| crystal | space group | functional | result |
|---|---|---|---|
| C₂ScSn₂Zr₃ | #156 | r2SCAN meta-GGA | per-atom electron population of the occupied Sc(3d) states 1.8; mean energy of the filled scandium 3d states measured from the Fermi level -2.17 eV; per-atom electron population of the occupied Zr(4d) states 2.9; per-atom electron population of the occupied Sn(5s) states 1.5; mean energy of the filled tin 5s states measured from the Fermi level -7.47 eV; per-atom electron population of the occupied Sn(5p) states 2.8 |
| CeCsMo₂O₈ | #164 | HSE06 hybrid DFT | calculated electronic band gap 2.98 eV |
| Nd₃O₈Se₂Ti₃ | #11 | r2SCAN+U | avg. Bader vol. (Nd) 17.2 Å^3; avg. Bader vol. (Ti) 7.6 Å^3; avg. Bader vol. (O) 13.5 Å^3; avg. Bader vol. (Se) 32.0 Å^3 |
| BaMgNa₂O₈P₂ | #147 | r2SCAN meta-GGA | principal EFG component V_zz at the Na site 0.57 ×10²¹ V/m²; (V_xx − V_yy)/V_zz at the Na site 0.00; unsigned quadrupole coupling constant (QCC) of Na 1.43 MHz; maximum sodium nuclear quadrupole resonance (NQR) frequency 0.714 MHz; principal EFG component V_zz at the Ba site -10.3 ×10²¹ V/m²; (V_xx − V_yy)/V_zz at the Ba site 0.00 |